DFT results

| formula | case | method | remark | result |
|---|---|---|---|---|
| H2_ad → 2 H_ad on Mo(110) with a preadsorbed F layer of 7.1 atoms nm⁻² | simulation cell of 1.12 nm² in the surface plane | r2SCAN+rVV10//rev-vdW-DF2 | the same calculation in rev-vdW-DF2 missed its lab check on clean surfaces' barriers; the saddle has no imaginary mode on a rigid slab; the saddle is mainly another motion than the bond's breaking | reverse reaction barrier with respect to separately adsorbed products 0.94 eV; saddle-point energy with respect to the gaseous reactant -0.19 eV; ΔΔE_TS (covered − clean, each vs. gas phase) 0.26 eV |
| dissociation step N2(a) → 2 N(a) over Ru(0001) with an adlayer of 9.8 NH per nm² | simulation cell of 1.02 nm² in the surface plane | RPBE//rev-vdW-DF2 | the barrier may be too high, as the path starts above the reactants' lowest state; the layer rearranges into a higher form than its reference, and a lower one may exist | reverse reaction barrier with respect to separately adsorbed products 1.92 eV; saddle-point energy with respect to the gaseous reactant 3.06 eV; ΔΔE_TS (covered − clean, each vs. gas phase) 1.54 eV |
| N2_ad → 2 N_ad on Rh(111) with a preadsorbed O layer of 9.9 atoms nm⁻² | simulation cell of 1.01 nm² in the surface plane | optB88-vdW//rev-vdW-DF2 | the same calculation in rev-vdW-DF2 missed its lab check on clean surfaces' barriers; the layer rearranges into a higher form than its reference, and a lower one may exist; the barrier may be too high, as the path starts above the reactants' lowest state; the search may have missed a lower arrangement of the layer | reverse reaction barrier with respect to separately adsorbed products 1.37 eV |
| elementary reaction SiH2I2* → SiH2I* + I* on Si-terminated MoSi2(112) (tetragonal phase) at a preadsorbed Si coverage of 16.9 nm⁻² | simulation cell of 1.24 nm² in the surface plane | RPBE//rev-vdW-DF2 | the surface itself rearranges; the layer rearranges into a lower form than its reference; the layer has a lower arrangement that the search missed; counts from the reactant's rearranged layer | reverse reaction barrier with respect to separately adsorbed products 1.82 eV |